Calculated properties

At the r2SCAN level, trigonal NbNi₂Ti in P3m1 (remark: the magnetic order is undecided) shows a magnetization M of 0.39 μ_B/atom.
At the r2SCAN level, hexagonal AgAlO₂ in P6₃/mmc shows a magnetization M of 0.00 μ_B/atom.
According to r2SCAN, monoclinic Co₂LiRh in Pm (remark: the magnetic order is undecided) has a magnetization M of 1.00 μ_B/atom.
According to r2SCAN+rVV10, Cu2Pd3Te4 in P21/c has a magnetization M of 0.00 μ_B/atom.
According to r2SCAN, orthorhombic B₃CoFe₃ in Pnma (remark: the magnetic order is undecided) has a magnetization M of 1.01 μ_B/atom.
According to r2SCAN, trigonal AlBe₄NO₄ in P3m1 has a magnetization M of 0.00 μ_B/atom.
According to r2SCAN, monoclinic InO₂Ta in P2₁/c has a magnetization M of 0.00 μ_B/atom.
According to r2SCAN, monoclinic Cr₃Mo₃N₅ in Cm has a magnetization M of 0.00 μ_B/atom.
According to r2SCAN, Ti11CrGa6 in P-62m has a magnetization M of 0.17 μ_B/atom.
According to r2SCAN+rVV10, AuScTe3 in P1 has a magnetization M of 0.00 μ_B/atom.
According to r2SCAN, orthorhombic LaNbO₆Pt in Pna2₁ has a magnetization M of 0.00 μ_B/atom.
According to r2SCAN+rVV10, trigonal Co₂MoNbS₆ in P3m1 has a magnetization M of 0.00 μ_B/atom.
At the r2SCAN level, tetragonal Gd₂IrO₅ in P4₂/m (remark: the magnetic order is undecided) shows a magnetization M of 0.12 μ_B/atom.
At the r2SCAN level, tetragonal BaHf₅Sn₃ in P4/mmm (remark: the magnetic order is undecided) shows a magnetization M of 0.07 μ_B/atom.
At the r2SCAN level, tetragonal HfO₆RuSr₂ in I4/m shows a magnetization M of 0.20 μ_B/atom.
At the r2SCAN level, Zr4IrSi4 in C2/m shows a magnetization M of 0.00 μ_B/atom.